We ran HSE on Sr$_{2}$CdSb$_{2}$ (Cmc2$_{1}$) and found that its volume per atom is 34.1 Å³ per atom.
We ran HISS on Y2Pd4CuGa3 (P-4m2) and found that its electronic density of states near the Fermi level (within about 0.4 eV) is 0.413 states/eV per atom.
When a neutral Ni vacancy in MoPtNi2 (I4/mmm) (32-atom cell) is calculated with optB88-vdW, the electronic density of states near the Fermi level (within about 0.4 eV) is 0.874 states/eV per atom.
We ran GGA-PBEsol on Nb2Pt3 (Fmmm) and found that its volume per atom is 15.7 Å³ per atom.
When the neutral nickel vacancy in ScNiAlO$_{4}$ (Imma) (28-atom cell) is calculated with HSE (remark: not the ground state), the calculated largest energy gap near the Fermi level is 0.675 eV, the net spin magnetic moment per cell is 4 Bohr magnetons and the largest on-site spin moment is 1.721 Bohr magnetons.
We ran HSE on the (101) surface plane of YAuBi$_{2}$ (P4/nmm) (8.3 Å film) and found that its electronic density of states near the Fermi level (within about 0.2 eV) is 0.365 states/eV per atom.
When the (10$\bar{1}$0) surface plane of Nb$_{6}$CN$_{2}$ (P$\bar{3}$1m) (9.2 Å film) is calculated with rev-vdW-DF2, the WF is 3.88 eV.
We ran rVV10 on the (010) surface of PtPdTe2Se2 (Pc) (13.0 Å film) and found that its WF is 4.59 eV.
We ran HSE on the neutral sulfur vacancy (site 1 of 4) in Cd$_{3}$Hg$_{3}$S$_{4}$Te$_{2}$ (P3m1) (48-atom cell, from the pure elements) and found that its E$_{f}$ is 3.10 eV.
When AlB2-type HfB2 (P6/mmm) is calculated with r²SCAN, the electronic density of states near the Fermi level (within about 0.4 eV) is 0.085 states/eV per atom.
We ran GGA-PBEsol on IrPdSi$_{2}$ (Pmc2$_{1}$) and found that its compression modulus is 199 GPa.
When NbCoPb (F$\bar{4}$3m) is calculated with r²SCAN, the polycrystalline P-wave velocity is 4.748 km/s, the polycrystalline transverse sound velocity is 2.486 km/s and the Debye temperature from elastic constants is 315.0 K.
We ran HSE on Ge substituting for As (next to 4 In) in In6GaP4As3 (Cm) (1 in 9) and found that its calculated largest energy gap near the Fermi level is 0.282 eV and its calculated occupied-unoccupied gap is 0.000 eV.
We ran DD-r²SCANH on Ag$_{2}$SiSeTe$_{2}$ (Cm) and found that its calculated largest energy gap near the Fermi level is 1.228 eV and its calculated occupied-unoccupied gap is 1.228 eV.
When Bi$_{3}$Sb$_{3}$Se$_{2}$Te$_{7}$ (P3m1) is calculated with r²SCAN+D3(BJ), the lattice constant a is 4.283 angstrom and the lattice parameter c is 30.70 angstrom.
When a sheet of Sn2PtS6 (C2/m) (2 layers) is calculated with HSE12, the ionization potential (IP) is 7.18 eV.
We ran r²SCAN on Zr$_{2}$Pt$_{2}$Ga (C2/c) and found that its lattice constant a is 9.386 angstrom, its b lattice parameter is 5.656 angstrom, its lattice parameter c is 7.112 angstrom, its mass density is 11.88 g/cm³, its mean nearest-neighbour distance is 2.673 angstrom and its lattice angle β of the conventional cell is 107.9 deg.
When neutral boron at an interstitial site in Ni$_{7}$Al (Fm$\bar{3}$m) (32-atom cell) is calculated with r²SCAN, the electronic density of states near the Fermi level (within about 0.4 eV) is 0.877 states/eV per atom, the spin polarisation near the Fermi level is -58.16 % and the largest on-site spin moment is 0.856 Bohr magnetons.
When a neutral P vacancy in Ga3PAs2 (C222) (24-atom cell) is calculated with r²SCAN+D3(BJ)-ATM, the calculated occupied-unoccupied gap is 0.000 eV.
We ran r²SCAN+D3(BJ) on the (100) surface plane of LaAgSb$_{2}$ (P4/nmm) (8.8 Å film) (remark: doubtful: it includes the strain energy of another functional's geometry) and found that its surface energy is 1.09 J/m2.
When a titanium dopant on a tungsten site (site 2 of 4) in W$_{4}$Ni$_{3}$ (P1) (1 in 16) is calculated with GGA-PBEsol, the lattice constant a is 2.640 angstrom, the b lattice parameter is 5.981 angstrom, the lattice parameter c is 6.620 angstrom, the average distance from the dopant site to its 12 nearest neighbors is 2.685 angstrom and the lattice volume change on a per-atom basis is -0.107 %.
When a neutral C-on-Si antisite (4-fold site) in Si5C3 (I-42m) (32-atom cell) is calculated with B1WC, the calculated largest energy gap near the Fermi level is 1.152 eV and the calculated occupied-unoccupied gap is 1.152 eV.
When a neutral indium self-interstitial in La$_{9}$In$_{3}$C$_{2}$ (P$\bar{3}$m1) (28-atom cell, from the pure elements) is calculated with r²SCAN+SOC (remark: doubtful: it includes the strain energy of another functional's geometry), the E$_{f}$ is 1.03 eV.
When the (001) surface plane of Ba$_{3}$Ag$_{4}$Sn$_{2}$ (C2/m) (9.3 Å film) is calculated with r²SCAN+SOC (remark: doubtful: it includes the strain energy of another functional's geometry), the surface energy is 0.50 J/m2.